Computed values

Within DFT-r2SCAN, Ga<sub>2</sub>ThSi<sub>2</sub> (space group P6<sub>3</sub>/mmc) is found to have a V/N of 22.3 Å3/atom.

Within DFT-r2SCAN, CsTi5O8 (space group P1) is found to have a mass per unit volume of 4.55 g/cm3, a decomposition energy ΔE<sub>d</sub> (compound minus competing phases) of 53 meV/atom and a cohesive energy of 6.32 eV per atom.

Within DFT-r2SCAN, AlCa<sub>3</sub>O (211) (space group Pm-3m) is found to have a surface energy σ of 0.91 J m-2.

Be<sub>2</sub>Y<sub>2</sub>CaP<sub>4</sub>ON<sub>10</sub> (space group Pc) was studied in DFT-r2SCAN, where its total magnetic moment per atom equals 0.00 Bohr magnetons per atom.